Computed values

| Formula | Method | Result |
|---|---|---|
| InSe doped to 10^17.55 cm⁻³ with cadmium, grown at 650 °C in 10^0 bar of hydrogen with the anion chemical potential a fraction 1 of the way from the anion-poor to the anion-rich limit, and subsequently annealed at 400 °C | Our DFT code (r²SCAN) | log10 of the holes per cm³ 17.41; log10 of the compensating charge per cm³ 14.86; log10 of the solubility per cm³ 17.59; supersaturation -0.00766 eV |
| 4H-SiC crystal grown at 1800 °C (anion share 1) with Al incorporated at 10^20.1 cm⁻³ | VASP (PBEsol with hybrid band edges) | log10 of the holes per cm³ 17.60; log10 of the compensating charge per cm³ 17.94; supersaturation 0.192 eV |